Within r²SCAN+rVV10//rev-vdW-DF2, atomic Si adsorbed on Ni/Si-terminated NiSi(111) (remark: the same calculation in rev-vdW-DF2 missed its lab check) is found to have a formation energy ΔEf with respect to gaseous SiH4 and H2 of -0.79 eV.

Within DFT-r2SCAN, O vacancy with added H near the amorphous Al2O3/amorphous InGaZn4O7 interface (6.4 Å into the a-InGaZn4O7 from interface 1) (remark: one site in one model; a lower structure may be missing; the passivant doesn't stay bonded at the defect; includes a wider rearrangement of the stack; not checked against measurements) is found to have a H binding energy relative to interstitial H 6.9 Å into a-InGaZn4O7, positive if bound, EF at the VBM of a-InGaZn4O7 of -0.14 eV and a binding energy (positive if bound) relative to interstitial H 6.9 Å into the amorphous InGaZn4O7, Fermi level at mid-gap of amorphous InGaZn4O7 of -0.14 eV.

Within ωB97M-V/SMD//B3LYP-D4 with 12 explicit outer waters, Sb(H2SiO4)(OH)2(H2O)⁻ (aq) (seesaw, singlet, ligand bound by 1 O, protonated at O ×2; ligand, in any protonation state: silicate) is found to have a total IAO charge on the outer water molecules of -0.20 e.

Within B2GP-PLYP-D3(BJ)//ωB97X-D3(BJ), the gas-phase dissociative ionization e⁻ + HfCl2(OMe)2 → HfCl(OMe)2 + Cl⁺ + 2 e⁻ (remark: not checked against measurements) is found to have a thermodynamic energy threshold E_thr at 0 K of 18.25 eV.